Simulation summary

GGA-PBEsol gives a (0 0 1)-oriented surface of orthorhombic NiGe (slab thickness = 8.8 Å) (remark: doubtful: it includes the strain energy of another functional's geometry) a surface energy σ of 1.64 J m⁻².
PBE+D3 gives a sheet of ZnSn3O4 (remark: doubtful) an electron affinity of 2.48 eV.
HSE predicts that a 2D sheet of CrI$_2$Cl has a calculated band-gap energy of 2.24 eV.
EAM (force field) predicts that Ta2W3 in Fmmm has a mean atomic volume of 16.6 Å³ per atom.